DFT results

Within HSE06, substitutional magnesium on the aluminum site in ordered Ga0.75Al0.25P0.5As0.5 (Amm2) (sublattice concentration 1/4) is found to have a calculated widest gap near the Fermi level of 1.760 eV and a calculated gap between filled and empty levels of 0.000 eV.
Within MACE-MPA-0 (machine-learned potential), the neutral silver vacancy (site 2 of 2) in Ag2CuInS4 (I-4) (32-atom supercell, referenced to the pure elements) is found to have a formation energy of 1.4 eV.
Within MGGAC, the ZrIrPtZn(100) surface (I-4m2) (slab thickness = 6.1 Å) is found to have a calculated band gap of 0.0 eV.
Within r²SCAN+rVV10, the neutral iridium vacancy in CaIr2In7 (I4/mmm) (30-atom simulation cell) is found to have a density of states within about 0.4 eV of the Fermi level of 0.436 states/eV per atom.
Within vdW-DF-cx, MnCu2Zn6 (C2/m) (remark: not the ground state) is found to have a magnetic moment of 0.3 μB/atom.
Substitutional platinum on the palladium site (site 4 of 4) in Y2ZrPd9 (P4/mmm) (sublattice concentration 1/18) was studied in r²SCAN+D3(BJ)-ATM+SOC, where its density of states within about 0.4 eV of the Fermi level equals 0.370 states/eV per atom.
Substitutional mercury on the zinc site in Sr2PtZn (Amm2) (sublattice concentration 1/6) was studied in r²SCAN, where its density of states within about 0.4 eV of the Fermi level equals 0.529 states/eV per atom.
Within LDA, substitutional lead on the tin site in ordered Sn0.25Ge0.75Se0.25Te0.75 (Pm) (sublattice concentration 1/4) is found to have a calculated widest gap near the Fermi level of 0.316 eV and a calculated gap between filled and empty levels of 0.316 eV.
Within r²SCAN, the (101) surface of Hf2Ge (I4/mcm) (8.2 Å film) is found to have a density of states within about 0.2 eV of the Fermi level of 0.620 states/eV per atom.
A sheet of Sn2GeS2Se4 was studied in WC, where its electron affinity equals 5.4 eV.
the ErTiGe(001) surface (P4/nmm) (slab thickness = 7.6 Å) was studied in r²SCAN, where its density of states within about 0.2 eV of the Fermi level equals 2.001 states/eV per atom, its spin polarisation near the Fermi level equals -88.79 % and its largest spin moment on one atom equals 2.590 μB.
A neutral As vacancy (site 6 of 8) in GaAl3As4 (R3m) (48-atom cell) was studied in HSE03, where its calculated gap between filled and empty levels equals 0.000 eV.
Within PBE0, Sn3Ge11Si2 (P3m1) (remark: doubtful) is found to have a calculated widest gap near the Fermi level of 0.565 eV and a calculated gap between filled and empty levels of 0.565 eV.
Within GAM, the ScTi3(001) surface (Pmmn) (slab thickness = 10.4 Å) is found to have a density of states within about 0.2 eV of the Fermi level of 1.627 states/eV per atom.
Within GGA-PBEsol, the FeRh2Al3(110) surface (P4/mmm) (slab thickness = 8.3 Å) is found to have a mean distance to the nearest neighbour of 2.494 Å, a distance between the film's outermost nuclei of 6.492 Å and a shortest distance between two atoms of 2.420 Å.
Within GGA-PBEsol, the (0001) surface of Sc2Pd2Sn (R-3m) (4.9 Å film) is found to have a surface energy of 1.4 J/m2.
Within AM05, substitutional chlorine on the oxygen site in antiperovskite Ba3SnO (sublattice concentration 1/8) (remark: doubtful) is found to have a net spin moment of the cell of 0.003 μB and a largest spin moment on one atom of 0.000 μB.
Ag5Cu2Al7 (P-6m2) was studied in r²SCAN, where its density of states within about 0.4 eV of the Fermi level equals 0.245 states/eV per atom.
Within PET-MAD-S 1.6+D3(BJ) (machine-learned potential), a sheet of SiP (R-3m) (3 layers) is found to have a cleavage energy of 0.3 J/m2.
Within rVV10, a sheet of Mo3S2Se3Te (Cm) (2 layers) (remark: doubtful) is found to have an electron affinity of 3.8 eV.
Substitutional indium on the silver site in Pt9AgCu2 (P4/mmm) (sublattice concentration 1/4) was studied in r²SCAN+SOC (remark: doubtful: it includes the strain energy of another functional's geometry), where its substitution energy equals -1.5 eV.
Within GGA-PBEsol, a (110)-oriented film of NiAlP (ca. 12 Å thick, in the ordered crystal's own setting) is found to have a work function of 4.5 eV.
A neutral B vacancy in SrPd3CuB (P6/mmm) (36-atom cell) was studied in BEEF-vdW, where its density of states within about 0.4 eV of the Fermi level equals 0.285 states/eV per atom.
Within GGA-PBEsol, a neutral hydrogen interstitial in Au2AgCuIn2 (P-4m2) (24-atom supercell, referenced to the pure elements) is found to have a formation energy of 0.7 eV.